DFT results

Compound; Space group; Case; Method; ΔEf [eV]
HfTa2Nb2C5; Cm, No. 8; neutral Vac_C (next to 3 Nb and 3 Ta), relative to the pure elements, supercell of 30 atoms; DFT-r2SCAN; 0.13